We ran r²SCAN on a-Ca$_{0.6}$La$_{0.4}$O$_{1.2}$ deposited on 4H-SiC (remark: a learned potential made the glass) and found that its insulator mass density ρ is 4.189 g/cm³ and its insulator ε$_{∞}$ is 3.529. We ran r²SCAN on a-Zr$_{0.8}$Si$_{0.2}$O$_{2}$ deposited on Si (remark: a learned potential made the glass; this method failed its lab check) and found that its insulator mass density ρ is 4.483 g/cm³ and its insulator ε$_{∞}$ is 3.846. When a-Ba$_{2}$Ga$_{2}$O$_{5}$ deposited on GaN is calculated with r²SCAN (remark: a learned potential made the glass), the insulator mass density ρ is 5.023 g/cm³ and the insulator ε$_{∞}$ is 3.243. When amorphous Dy0.7La0.3O1.5 on 4H-SiC is calculated with r²SCAN (remark: a learned potential made the glass), the insulator mass density ρ is 7.508 g/cm³ and the insulator ε$_{∞}$ is 3.966. We ran r²SCAN on a-In$_{0.6}$Y$_{0.4}$O$_{1.5}$ deposited on GaN (remark: a learned potential made the glass) and found that its insulator mass density ρ is 5.985 g/cm³ and its insulator ε$_{∞}$ is 4.089. When amorphous La0.7Ba0.3O1.16N0.13 on GaN is calculated with r²SCAN (remark: a learned potential made the glass), the insulator mass density ρ is 5.309 g/cm³ and the insulator ε$_{∞}$ is 4.033. When amorphous Si0.7Ti0.3O1.22N0.52 on GaN is calculated with r²SCAN (remark: a learned potential made the glass), the insulator mass density ρ is 2.628 g/cm³ and the insulator ε$_{∞}$ is 3.185. We ran r²SCAN on a-Ti$_{0.6}$Sr$_{0.4}$O$_{1.6}$ deposited on Si (remark: a learned potential made the glass; this method failed its lab check) and found that its insulator mass density ρ is 3.803 g/cm³ and its insulator ε$_{∞}$ is 3.716. When amorphous Mg0.6Hf0.4O1.4 on Si3Ge is calculated with r²SCAN (remark: a learned potential made the glass; this method failed its lab check), the insulator mass density ρ is 6.130 g/cm³ and the insulator ε$_{∞}$ is 3.437. We ran r²SCAN on amorphous B0.5Si0.5O0.39N0.91 on GaN (remark: a learned potential made the glass) and found that its insulator mass density ρ is 2.264 g/cm³ and its insulator ε$_{∞}$ is 2.944. We ran r²SCAN on amorphous Ti0.6Al0.4O1.8 on SiGe (remark: a learned potential made the glass; this method failed its lab check) and found that its insulator mass density ρ is 3.137 g/cm³ and its insulator ε$_{∞}$ is 3.793. We ran r²SCAN on a-Si$_{0.8}$Mg$_{0.2}$O$_{1.8}$ deposited on 4H-SiC (remark: a learned potential made the glass) and found that its insulator mass density ρ is 2.245 g/cm³ and its insulator ε$_{∞}$ is 2.160. When a-P$_{0.6}$Zr$_{0.4}$O$_{2.3}$ deposited on 4H-SiC is calculated with r²SCAN (remark: a learned potential made the glass), the insulator mass density ρ is 3.006 g/cm³ and the insulator ε$_{∞}$ is 2.720. We ran r²SCAN on a-Ti$_{0.6}$Ga$_{0.4}$O$_{1.8}$ deposited on 4H-SiC (remark: a learned potential made the glass) and found that its insulator mass density ρ is 3.787 g/cm³ and its insulator ε$_{∞}$ is 4.016. We ran r²SCAN on a-B$_{2}$Ca$_{2}$O$_{5}$ deposited on GaN (remark: a learned potential made the glass) and found that its insulator mass density ρ is 2.372 g/cm³ and its insulator ε$_{∞}$ is 2.517. When a-Sr$_{0.6}$Ta$_{0.4}$O$_{1.6}$ deposited on 4H-SiC is calculated with r²SCAN (remark: a learned potential made the glass), the insulator mass density ρ is 5.596 g/cm³ and the insulator ε$_{∞}$ is 3.178. We ran r²SCAN on a-Ta$_{0.7}$Al$_{0.3}$O$_{2.2}$ deposited on GaN (remark: a learned potential made the glass) and found that its insulator mass density ρ is 5.950 g/cm³ and its insulator ε$_{∞}$ is 3.362. We ran r²SCAN on a-Al$_{0.5}$Si$_{0.5}$O$_{1.27}$N$_{0.32}$ deposited on GaN (remark: a learned potential made the glass) and found that its insulator mass density ρ is 2.522 g/cm³ and its insulator ε$_{∞}$ is 2.599. When a-La$_{2}$Si$_{2}$O$_{7}$ deposited on 3C-SiC is calculated with r²SCAN (remark: a learned potential made the glass; this method failed its lab check), the insulator mass density ρ is 4.480 g/cm³ and the insulator ε$_{∞}$ is 3.163. When a-Hf$_{2}$Y$_{2}$O$_{7}$ deposited on AlGaAs$_{2}$ is calculated with r²SCAN (remark: a learned potential made the glass; this method failed its lab check), the insulator mass density ρ is 7.044 g/cm³ and the insulator ε$_{∞}$ is 3.930. When a-ErLaO$_{3}$ deposited on Si is calculated with r²SCAN (remark: a learned potential made the glass; this method failed its lab check), the insulator mass density ρ is 7.226 g/cm³ and the insulator ε$_{∞}$ is 3.984. When a-SiO$_{2}$ deposited on 4H-SiC is calculated with r²SCAN (remark: a learned potential made the glass), the insulator mass density ρ is 2.308 g/cm³ and the insulator ε$_{∞}$ is 2.179. We ran r²SCAN on a-Zr$_{0.9}$Mg$_{0.1}$O$_{1.9}$ deposited on monolayer MoS$_{2}$ (remark: a learned potential made the glass; this method failed its lab check) and found that its insulator mass density ρ is 5.199 g/cm³ and its insulator ε$_{∞}$ is 4.479. When a-Ba$_{2}$La$_{2}$O$_{5}$ deposited on GaN is calculated with r²SCAN (remark: a learned potential made the glass), the insulator mass density ρ is 5.266 g/cm³ and the insulator ε$_{∞}$ is 3.671. When amorphous Ta0.7Y0.3O2.2 on SiGe is calculated with r²SCAN (remark: a learned potential made the glass; this method failed its lab check), the insulator mass density ρ is 6.645 g/cm³ and the insulator ε$_{∞}$ is 3.810. We ran r²SCAN on a-Mg$_{0.8}$Ba$_{0.2}$O deposited on monolayer WS$_{2}$ (remark: a learned potential made the glass; this method failed its lab check) and found that its insulator mass density ρ is 3.654 g/cm³ and its insulator ε$_{∞}$ is 3.071. We ran r²SCAN on amorphous Al0.6Si0.4O1.24N0.31 on 4H-SiC (remark: a learned potential made the glass) and found that its insulator mass density ρ is 2.579 g/cm³ and its insulator ε$_{∞}$ is 2.628. We ran r²SCAN on a-Ga$_{0.6}$Si$_{0.4}$O$_{1.03}$N$_{0.44}$ deposited on GaN (remark: a learned potential made the glass) and found that its insulator mass density ρ is 3.767 g/cm³ and its insulator ε$_{∞}$ is 3.192. When a-Mg$_{0.8}$Y$_{0.2}$O$_{1.1}$ deposited on GaN is calculated with r²SCAN (remark: a learned potential made the glass), the insulator mass density ρ is 3.491 g/cm³ and the insulator ε$_{∞}$ is 3.137. When amorphous ZrO2 on GaSb is calculated with r²SCAN (remark: a learned potential made the glass; this method failed its lab check), the insulator mass density ρ is 5.262 g/cm³ and the insulator ε$_{∞}$ is 4.525. We ran r²SCAN on a-GeO$_{2}$ deposited on 3C-SiC (remark: a learned potential made the glass; this method failed its lab check) and found that its insulator mass density ρ is 3.559 g/cm³ and its insulator ε$_{∞}$ is 2.553. We ran r²SCAN on a-Mg$_{0.9}$Be$_{0.1}$O deposited on GaN (remark: a learned potential made the glass) and found that its insulator mass density ρ is 2.868 g/cm³ and its insulator ε$_{∞}$ is 2.868.